Calculated properties

We ran r2SCAN+rVV10 on Pbcn-phase HfO₂ with Gd and Ta substituting 3.12% and 3.12% of the cations, respectively (0 GPa, Hf₃₀GdTaO₆₄ quasirandom supercell, single configuration) (remark: not checked against measurements) and found that its min(a_pc, b_pc, c_pc) is 4.916 Å, its pseudocubic lattice parameter b_pc, with a_pc ≤ b_pc ≤ c_pc is 5.207 Å and its longest pseudocubic axis is 5.711 Å.

We ran DFT-r2SCAN on m-Hf₀.₅Zr₀.₅O₂ (P21/c) (epitaxially strained to the (111) plane of the polar phase at -2% biaxial strain, in its own lowest-energy orientation, single Hf₁₆Zr₁₆O₆₄ SQS) (remark: not checked against measurements; the monoclinic phase is strongly distorted) and found that its min(a_pc, b_pc, c_pc) is 5.055 Å, its pseudocubic lattice parameter b_pc, with a_pc ≤ b_pc ≤ c_pc is 5.169 Å and its longest pseudocubic axis is 5.372 Å.

We ran DFT-PBEsol on Mg-Ta co-doped m-HfO₂ (P21/c), 6.25 cat% Mg and 12.5 cat% Ta (0 GPa, Hf₂₆Ta₄Mg₂O₆₄ quasirandom supercell, single configuration) (remark: not checked against measurements) and found that its min(a_pc, b_pc, c_pc) is 5.073 Å, its pseudocubic lattice parameter b_pc, with a_pc ≤ b_pc ≤ c_pc is 5.152 Å and its longest pseudocubic axis is 5.253 Å.

When Sr-Mo co-doped m-ZrO₂ (P21/c), 3.12 cat% Sr and 3.12 cat% Mo (0 GPa, Zr₃₀SrMoO₆₄ quasirandom supercell, single configuration) is calculated with DFT-r2SCAN (remark: not checked against measurements), the min(a_pc, b_pc, c_pc) is 5.164 Å, the pseudocubic lattice parameter b_pc, with a_pc ≤ b_pc ≤ c_pc is 5.239 Å and the longest pseudocubic axis is 5.331 Å.

We ran DFT-PBEsol on Hf₀.₅Zr₀.₅O₂, tetragonal, S.G. P42/nmc, 18.8% of cation sites occupied by Ti (0 GPa, Hf₁₃Zr₁₃Ti₆O₆₄ quasirandom supercell, single configuration) (remark: not checked against measurements; the tetragonal cell is distorted, and is tetragonal only on average) and found that its min(a_pc, b_pc, c_pc) is 5.025 Å, its pseudocubic lattice parameter b_pc, with a_pc ≤ b_pc ≤ c_pc is 5.027 Å and its longest pseudocubic axis is 5.225 Å.

We ran DFT-r2SCAN on antipolar orthorhombic (Pbca) ZrO2 with Ge on 6.25% of the cation sites, with the dopants filling adjacent cation planes in turn, normal to the polar phase's c axis (relaxed lattice, Zr₃₀Ge₂O₆₄ simulation cell) (remark: not checked against measurements) and found that its min(a_pc, b_pc, c_pc) is 5.029 Å, its pseudocubic lattice parameter b_pc, with a_pc ≤ b_pc ≤ c_pc is 5.084 Å and its longest pseudocubic axis is 5.246 Å.

When monoclinic (P21/c) Hf0.5Zr0.5O2 with V on 6.25% of the cation sites and N on 3.12% of the anion sites (stress-free, one quasi-random Hf15Zr15V2O62N2 cell) is calculated with DFT (LDA) (remark: not checked against measurements), the min(a_pc, b_pc, c_pc) is 5.061 Å, the pseudocubic lattice parameter b_pc, with a_pc ≤ b_pc ≤ c_pc is 5.135 Å and the longest pseudocubic axis is 5.224 Å.

When antipolar orthorhombic (Pbca) Hf0.5Zr0.5O2 with Fe on 12.5% of the cation sites and compensating vacancies on 3.12% of the O sites (stress-free, one quasi-random Hf14Zr14Fe4O62 cell) is calculated with DFT (LDA) (remark: not checked against measurements), the min(a_pc, b_pc, c_pc) is 4.973 Å, the pseudocubic lattice parameter b_pc, with a_pc ≤ b_pc ≤ c_pc is 4.981 Å and the longest pseudocubic axis is 5.151 Å.

When magnesium-doped tetragonal Hf₀.₅Zr₀.₅O₂ (space group P42/nmc) with Mg on 3.12% of its cation sites and compensating vacancies on 1.56% of its O sites (epitaxially strained to the (111) plane of the polar phase at +2% biaxial strain, in its own lowest-energy orientation, single Zr₁₆Hf₁₅MgO₆₃ SQS) is calculated with DFT (LDA) (remark: not checked against measurements; the tetragonal cell is distorted, and is tetragonal only on average), the min(a_pc, b_pc, c_pc) is 5.032 Å, the pseudocubic lattice parameter b_pc, with a_pc ≤ b_pc ≤ c_pc is 5.068 Å and the longest pseudocubic axis is 5.147 Å.

When tetragonal (P42/nmc) HfO2 with La on 6.25% of the cation sites and compensating vacancies on 1.56% of the O sites (clamped to the polar phase's (111) plane at +2% biaxial strain, in its own lowest orientation, one quasi-random Hf30La2O63 cell) is calculated with DFT-PBEsol (remark: not checked against measurements; the tetragonal cell is distorted, and is tetragonal only on average), the min(a_pc, b_pc, c_pc) is 5.118 Å, the pseudocubic lattice parameter b_pc, with a_pc ≤ b_pc ≤ c_pc is 5.141 Å and the longest pseudocubic axis is 5.210 Å.

When tetragonal (P42/nmc) Hf0.5Zr0.5O2 with Sr on 9.38% of the cation sites and compensating vacancies on 4.69% of the O sites (stress-free, one quasi-random Zr15Hf14Sr3O61 cell) is calculated with DFT (LDA) (remark: not checked against measurements; the tetragonal cell is distorted, and is tetragonal only on average; nearer to cubic than to tetragonal), the min(a_pc, b_pc, c_pc) is 5.072 Å, the pseudocubic lattice parameter b_pc, with a_pc ≤ b_pc ≤ c_pc is 5.073 Å and the longest pseudocubic axis is 5.090 Å.

We ran DFT-PBEsol on La-Nb co-doped m-HfO₂ (P21/c), 6.25 cat% La and 6.25 cat% Nb (epitaxially strained to the (001) plane of the polar phase at 0% biaxial strain, in its own lowest-energy orientation, single Hf₂₈La₂Nb₂O₆₄ SQS) (remark: not checked against measurements) and found that its min(a_pc, b_pc, c_pc) is 5.056 Å, its pseudocubic lattice parameter b_pc, with a_pc ≤ b_pc ≤ c_pc is 5.252 Å and its longest pseudocubic axis is 5.284 Å.

When yttrium-doped tetragonal HfO₂ (space group P42/nmc) with Y on 6.25% of its cation sites and compensating vacancies on 1.56% of its O sites (epitaxially strained to the (001) plane of the polar phase at +2% biaxial strain, in its own lowest-energy orientation, single Hf₃₀Y₂O₆₃ SQS) is calculated with DFT (LDA) (remark: not checked against measurements; the tetragonal cell is distorted, and is tetragonal only on average), the min(a_pc, b_pc, c_pc) is 5.023 Å, the pseudocubic lattice parameter b_pc, with a_pc ≤ b_pc ≤ c_pc is 5.092 Å and the longest pseudocubic axis is 5.298 Å.

When m-HfO₂ (space group P21/c) with substitutional La at 6.25% and Gd at 6.25% of cation sites plus charge-compensating vacancies at 3.12% of O sites (0 GPa, Hf₂₈La₂Gd₂O₆₂ quasirandom supercell, single configuration) is calculated with DFT-r2SCAN (remark: not checked against measurements), the min(a_pc, b_pc, c_pc) is 5.159 Å, the pseudocubic lattice parameter b_pc, with a_pc ≤ b_pc ≤ c_pc is 5.233 Å and the longest pseudocubic axis is 5.327 Å.

When ZrO₂, tetragonal, S.G. P42/nmc, 12.5% of cation sites occupied by Ti (epitaxially strained to the (001) plane of the polar phase at -2% biaxial strain, in its own lowest-energy orientation, single Zr₂₈Ti₄O₆₄ SQS) is calculated with DFT-PBEsol (remark: not checked against measurements), the min(a_pc, b_pc, c_pc) is 4.907 Å, the pseudocubic lattice parameter b_pc, with a_pc ≤ b_pc ≤ c_pc is 5.115 Å and the longest pseudocubic axis is 5.136 Å.

When O-deficient monoclinic HfO₂ (P21/c) with 1.56% of O sites vacant and uncompensated (sharing the in-plane lattice of the polar phase's (001) film at -2% biaxial strain, in the orientation where its own energy is lowest, Hf₃₂O₆₃ computational cell) is calculated with r2SCAN+rVV10 (remark: not checked against measurements), the min(a_pc, b_pc, c_pc) is 4.916 Å, the pseudocubic lattice parameter b_pc, with a_pc ≤ b_pc ≤ c_pc is 5.125 Å and the longest pseudocubic axis is 5.320 Å.

We ran DFT (LDA) on monoclinic HfO₂, space group P21/c, doped with indium (6.25% of cation sites) and containing 1.56% compensating oxygen vacancies (epitaxially strained to the (111) plane of the polar phase at -2% biaxial strain, in its own lowest-energy orientation, single Hf₃₀In₂O₆₃ SQS) (remark: not checked against measurements; the monoclinic phase is strongly distorted) and found that its min(a_pc, b_pc, c_pc) is 4.987 Å, its pseudocubic lattice parameter b_pc, with a_pc ≤ b_pc ≤ c_pc is 5.102 Å and its longest pseudocubic axis is 5.286 Å.

We ran r2SCAN+rVV10 on monoclinic HfO₂, space group P21/c, doped with magnesium (6.25% of cation sites) and containing 3.12% compensating oxygen vacancies (epitaxially strained to the (111) plane of the polar phase at +2% biaxial strain, in its own lowest-energy orientation, single Hf₃₀Mg₂O₆₂ SQS) (remark: not checked against measurements) and found that its min(a_pc, b_pc, c_pc) is 4.943 Å, its pseudocubic lattice parameter b_pc, with a_pc ≤ b_pc ≤ c_pc is 5.113 Å and its longest pseudocubic axis is 5.273 Å.

We ran DFT-r2SCAN on P42/nmc ZrO₂ containing 6.25 cation% La, 3.12 cation% Ti and compensating vacancies on 1.56% of O sites (0 GPa, Zr₂₉La₂TiO₆₃ quasirandom supercell, single configuration) (remark: not checked against measurements) and found that its min(a_pc, b_pc, c_pc) is 5.131 Å, its pseudocubic lattice parameter b_pc, with a_pc ≤ b_pc ≤ c_pc is 5.138 Å and its longest pseudocubic axis is 5.227 Å.

We ran r2SCAN+rVV10 on Sc/W co-doped tetragonal HfO₂ (P42/nmc) with 6.25% Sc and 3.12% W on the cation sites (0 GPa, Hf₂₉Sc₂WO₆₄ quasirandom supercell, single configuration) (remark: not checked against measurements) and found that its min(a_pc, b_pc, c_pc) is 5.047 Å, its pseudocubic lattice parameter b_pc, with a_pc ≤ b_pc ≤ c_pc is 5.048 Å and its longest pseudocubic axis is 5.172 Å.

When Ti-doped antipolar orthorhombic Pbca ZrO₂ with 6.25% of the cation sites occupied by Ti (epitaxially strained to the (001) plane of the polar phase at -3% biaxial strain, in its own lowest-energy orientation, single Zr₃₀Ti₂O₆₄ SQS) is calculated with r2SCAN+rVV10 (remark: not checked against measurements), the min(a_pc, b_pc, c_pc) is 4.889 Å, the pseudocubic lattice parameter b_pc, with a_pc ≤ b_pc ≤ c_pc is 5.106 Å and the longest pseudocubic axis is 5.281 Å.

We ran DFT-HSE06 on magnesium-doped tetragonal Hf₀.₅Zr₀.₅O₂ (space group P42/nmc) with Mg on 3.12% of its cation sites and compensating vacancies on 1.56% of its O sites (0 GPa, Zr₁₆Hf₁₅MgO₆₃ quasirandom supercell, single configuration) (remark: not checked against measurements) and found that its min(a_pc, b_pc, c_pc) is 5.069 Å, its pseudocubic lattice parameter b_pc, with a_pc ≤ b_pc ≤ c_pc is 5.070 Å and its longest pseudocubic axis is 5.183 Å.

When ytterbium-doped tetragonal HfO₂ (space group P42/nmc) with Yb on 12.5% of its cation sites and compensating vacancies on 3.12% of its O sites (0 GPa, Hf₂₈Yb₄O₆₂ quasirandom supercell, single configuration) is calculated with r2SCAN+rVV10 (remark: not checked against measurements; the tetragonal cell is distorted, and is tetragonal only on average), the min(a_pc, b_pc, c_pc) is 5.093 Å, the pseudocubic lattice parameter b_pc, with a_pc ≤ b_pc ≤ c_pc is 5.101 Å and the longest pseudocubic axis is 5.112 Å.

When vacancy-compensated Al-doped HfO₂ in the antipolar Pbca structure, 6.25% Al on cation sites, 1.56% V_O on O sites (epitaxially strained to the (001) plane of the polar phase at +2% biaxial strain, in its own lowest-energy orientation, single Hf₃₀Al₂O₆₃ SQS) is calculated with DFT-r2SCAN (remark: not checked against measurements), the min(a_pc, b_pc, c_pc) is 4.916 Å, the pseudocubic lattice parameter b_pc, with a_pc ≤ b_pc ≤ c_pc is 5.111 Å and the longest pseudocubic axis is 5.349 Å.

We ran DFT-r2SCAN on vacancy-compensated Ba-doped ZrO₂ in the antipolar Pbca structure, 3.12% Ba on cation sites, 1.56% V_O on O sites (epitaxially strained to the (111) plane of the polar phase at +1% biaxial strain, in its own lowest-energy orientation, single Zr₃₁BaO₆₃ SQS) (remark: not checked against measurements) and found that its min(a_pc, b_pc, c_pc) is 5.088 Å, its pseudocubic lattice parameter b_pc, with a_pc ≤ b_pc ≤ c_pc is 5.150 Å and its longest pseudocubic axis is 5.321 Å.

When m-HfO₂ (space group P21/c) with substitutional Al at 12.5% and Si at 6.25% of cation sites plus charge-compensating vacancies at 3.12% of O sites (0 GPa, Hf₂₆Al₄Si₂O₆₂ quasirandom supercell, single configuration) is calculated with DFT-HSE06 (remark: not checked against measurements), the min(a_pc, b_pc, c_pc) is 5.070 Å, the pseudocubic lattice parameter b_pc, with a_pc ≤ b_pc ≤ c_pc is 5.088 Å and the longest pseudocubic axis is 5.313 Å.

When tetragonal (P42/nmc) ZrO2 with Ce on 3.12% of the cation sites (stress-free, one quasi-random Zr31CeO64 cell) is calculated with DFT-HSE06 (remark: not checked against measurements), the min(a_pc, b_pc, c_pc) is 5.085 Å, the pseudocubic lattice parameter b_pc, with a_pc ≤ b_pc ≤ c_pc is 5.085 Å and the longest pseudocubic axis is 5.210 Å.

We ran DFT-r2SCAN on monoclinic (P21/c) Hf0.5Zr0.5O2 with Sr on 3.12% of the cation sites and compensating vacancies on 1.56% of the O sites (clamped to the polar phase's (111) plane at 0% biaxial strain, in its own lowest orientation, one quasi-random Zr16Hf15SrO63 cell) (remark: not checked against measurements; the monoclinic phase is strongly distorted) and found that its min(a_pc, b_pc, c_pc) is 5.094 Å, its pseudocubic lattice parameter b_pc, with a_pc ≤ b_pc ≤ c_pc is 5.192 Å and its longest pseudocubic axis is 5.432 Å.

We ran DFT (LDA) on Ge-doped antipolar orthorhombic Pbca Hf₀.₅Zr₀.₅O₂ with 25% of the cation sites occupied by Ge (0 GPa, Hf₁₂Zr₁₂Ge₈O₆₄ quasirandom supercell, single configuration) (remark: not checked against measurements) and found that its min(a_pc, b_pc, c_pc) is 4.933 Å, its pseudocubic lattice parameter b_pc, with a_pc ≤ b_pc ≤ c_pc is 5.004 Å and its longest pseudocubic axis is 5.130 Å.

When tetragonal (P42/nmc) ZrO2 with Y on 6.25% of the cation sites and Ta on 6.25% of the cation sites (clamped to the polar phase's (001) plane at -2% biaxial strain, in its own lowest orientation, one quasi-random Zr28Y2Ta2O64 cell) is calculated with r2SCAN+rVV10 (remark: not checked against measurements), the min(a_pc, b_pc, c_pc) is 4.967 Å, the pseudocubic lattice parameter b_pc, with a_pc ≤ b_pc ≤ c_pc is 5.168 Å and the longest pseudocubic axis is 5.217 Å.

We ran DFT-r2SCAN on tetragonal (P42/nmc) ZrO2 with N on 3.12% of the anion sites and compensating vacancies on 1.56% of the O sites (clamped to the polar phase's (111) plane at 0% biaxial strain, in its own lowest orientation, Zr32O61N2 cell) (remark: not checked against measurements) and found that its min(a_pc, b_pc, c_pc) is 5.103 Å, its pseudocubic lattice parameter b_pc, with a_pc ≤ b_pc ≤ c_pc is 5.105 Å and its longest pseudocubic axis is 5.209 Å.

When monoclinic HfO₂ (P21/c) with compensating vacancies on 3.12% of the O sites and 6.25 cat.% Sr successively filling adjacent cation planes perpendicular to the b axis of the polar phase (relaxed lattice, Hf₃₀Sr₂O₆₂ simulation cell) is calculated with r2SCAN+rVV10 (remark: not checked against measurements), the min(a_pc, b_pc, c_pc) is 5.094 Å, the pseudocubic lattice parameter b_pc, with a_pc ≤ b_pc ≤ c_pc is 5.236 Å and the longest pseudocubic axis is 5.280 Å.